tetragonal Al$_2$Ni$_3$Co (space group P4mm), neutral vacancy on the nickel sublattice (site 2 of 3), supercell size: 24 atoms by SCAN → density of states within about 0.4 eV of the Fermi level 0.542 states/eV per atom, spin polarisation near the Fermi level -12.01 %, largest spin moment on one atom 1.559 μB
orthorhombic CuAu$_2$Pd$_5$ (space group Pbam), neutral gold antisite on the copper site, supercell size: 32 atoms by HISS → density of states within about 0.4 eV of the Fermi level 0.481 states/eV per atom
cubic NbRb$_2$Cl$_6$ (space group Fm$\bar{3}$m) by MS-B86bl → density of states within about 0.4 eV of the Fermi level 0.820 states/eV per atom
monoclinic Y$_2$La$_{16}$Mg$_9$ (space group C2/m), two solute atoms near each other by r²SCAN → density of states within about 0.4 eV of the Fermi level 1.154 states/eV per atom, interaction energy of the pair (negative for attraction) -0.013 eV
TiAl2 (space group Cmmm), Ru substituting for Al (site 1 of 3), 12.5% Ru by GGA-PBEsol → density of states within about 0.4 eV of the Fermi level 0.713 states/eV per atom
trigonal InZr$_3$CN (space group P$\bar{3}$m1), neutral vacancy on the zirconium sublattice (next to 3 C), supercell size: 36 atoms by GGA-PBEsol → density of states within about 0.4 eV of the Fermi level 0.434 states/eV per atom
trigonal Pd$_9$Ca$_2$Sb$_4$ (space group P$\bar{3}$m1), yttrium on the calcium site, with 16.7% yttrium by HSEsol → density of states within about 0.4 eV of the Fermi level 0.347 states/eV per atom
tetragonal Pd$_2$Ti (space group I4/mmm), gold on the palladium site, 1 out of 18 by GGA-PBEsol → density of states within about 0.4 eV of the Fermi level 0.629 states/eV per atom